Computed values

Formula & Case & Theory & Remark & Result \\
\hline
low-cristobalite SiO$_{2}$ (101) facet terminated by single silanols at 4.9/nm² & C atom (in a molecule with no bond to the surface; bonded to H, 2 C and Ir; one of 8 alike) of intact adsorbed (1,3-cyclohexadiene)(methylcyclopentadienyl)iridium, coverage 0.61 per nm² & r²SCAN+rVV10 & - & bonded C–H distance 1.08 angstrom; length of the shortest carbon–carbon bond 1.43 angstrom; maximum C–C bond length 1.44 angstrom; bonded C–Ir distance 2.12 angstrom; z coordinate relative to the highest non-hydrogen atom of the slab without adsorbate 1.0 angstrom \\
HfO$_{2}$ (amorphous, 6.7 surface F per nm²) & C atom (bonded to 3 H and C; C-C 1.52 Å) of intact adsorbed Ru(EtCp)2, coverage 0.84 per nm² & r²SCAN+rVV10 & one small patch, and a learned potential made the glass; the surface is metastable, as it has a lower form & bonded C–H distance 1.09 angstrom; z coordinate relative to the highest non-hydrogen atom of the slab without adsorbate 0.7 angstrom \\
a-InGaZnO$_{4}$ with OH coverage of 6.9 nm⁻² & C atom (in C8H23N2Si; bonded to 3 H and C; one of 4 alike) of reacted SiH2(NEt2)2 (turned into C8H23N2Si (with H from the slab, on Ga and O)), coverage 0.43 per nm² & r²SCAN+rVV10 & one small patch, and a learned potential made the glass; the surface is metastable, as it has a lower form; other products may be lower & bonded C–H distance 1.09 angstrom; bond length d(C-C) 1.52 angstrom; z coordinate relative to the highest non-hydrogen atom of the slab without adsorbate 1.5 angstrom \\
clean Ir(111) surface & C atom (in C7H9; bonded to H and 2 C, and to Ir of the surface; C-C 1.49 to 1.50 Å, C-surface Ir 2.12 Å) of the adsorbed product of the step Ru(EtCp)2 → Ru(EtCp)* + EtCp*, coverage 0.98 per nm² & r²SCAN+rVV10 & the product may have lower forms & bonded C–H distance 1.09 angstrom; z coordinate relative to the highest non-hydrogen atom of the slab without adsorbate 2.1 angstrom \\
bare w-ZnO(10$\bar{1}$0) & C atom (in C6H14N; bonded to 3 H and C; one of 4 alike) of the adsorbed product of the step SiH3* → SiH2* + H* (earlier: SiH3(NiPr2) dissociates at its bond to NiPr2), coverage 0.75 per nm² & r²SCAN+rVV10 & the product may have lower forms & bonded C–H distance 1.09 angstrom; bond length d(C-C) 1.52 angstrom; z coordinate relative to the highest non-hydrogen atom of the slab without adsorbate 2.8 angstrom \\
Ru(0001) surface with a 1/4 ML p(2×2) oxygen adlayer in hcp hollow sites & C atom (bonded to 2 H, N and C) of intact adsorbed HNEtMe, coverage 0.99 per nm² & r²SCAN+rVV10 & - & bonded C–H distance 1.09 angstrom; bonded C–N distance 1.49 angstrom; bond length d(C-C) 1.52 angstrom; z coordinate relative to the highest non-hydrogen atom of the slab without adsorbate 1.8 angstrom \\
bare Pd(111) & C atom (bonded to H, N and C, and to Pd of the surface; one of 2 alike) of intact adsorbed pyridine, coverage 0.95 per nm² & r²SCAN+rVV10 & - & bonded C–H distance 1.09 angstrom; bonded C–N distance 1.38 angstrom; bond length d(C-C) 1.42 angstrom; length of the C-Pd bond to the substrate 2.21 angstrom; z coordinate relative to the highest non-hydrogen atom of the slab without adsorbate 2.1 angstrom \\
bare Ge(100) p(2×2) surface with tilted dimers & C atom (bonded to H and 2 C; C-C 1.38 to 1.48 Å) of intact adsorbed Pt(MeCp)Me3, coverage 0.78 per nm² & r²SCAN+rVV10 & partly dissociated, with a bond stretched by over 18%; at best metastable, as a reacted form is lower & bonded C–H distance 1.08 angstrom; z coordinate relative to the highest non-hydrogen atom of the slab without adsorbate 2.4 angstrom \\
hydroxylated anatase TiO$_{2}$(001) at a terminal OH coverage of 4.7 nm⁻² & C atom (in C2H3O2; bonded to 3 H and C) of the adsorbed product of the step OH* + AcOH → OAc* + H2O, coverage 0.78 per nm² & r²SCAN+rVV10 & the real surface's full reconstruction is left out; the product may have lower forms & bonded C–H distance 1.09 angstrom; bond length d(C-C) 1.49 angstrom; z coordinate relative to the highest non-hydrogen atom of the slab without adsorbate 1.8 angstrom \\
bare W(110) & C atom (bonded to H and 2 C, and to 2 W of the surface) of intact adsorbed Mo(C6H6)2, coverage 0.88 per nm² & r²SCAN+rVV10 & partly dissociated, with a bond stretched by over 18% & bonded C–H distance 1.10 angstrom; length of the shortest carbon–carbon bond 1.47 angstrom; maximum C–C bond length 1.49 angstrom; closest C–W contact distance to the surface 2.44 angstrom; maximum C–W bond distance to the substrate 2.45 angstrom; z coordinate relative to the highest non-hydrogen atom of the slab without adsorbate 2.0 angstrom \\
clean Cu(111) surface & C atom (bonded to 3 H and Si; one of 2 alike) of intact adsorbed SiH2Me2, coverage 1.14 per nm² & r²SCAN+rVV10 & - & bonded C–H distance 1.09 angstrom; bonded C–Si distance 1.87 angstrom; z coordinate relative to the highest non-hydrogen atom of the slab without adsorbate 3.2 angstrom \\
clean Co(0001) surface & C atom (bonded to H and 2 C, and to Co of the surface; one of 4 alike) of intact adsorbed CoCp2, coverage 1.19 per nm² & r²SCAN+rVV10 & partly dissociated, with a bond stretched by over 18%; at best metastable, as a reacted form is lower & bonded C–H distance 1.08 angstrom; length of the shortest carbon–carbon bond 1.40 angstrom; maximum C–C bond length 1.45 angstrom; length of the C-Co bond to the substrate 2.33 angstrom; z coordinate relative to the highest non-hydrogen atom of the slab without adsorbate 2.4 angstrom \\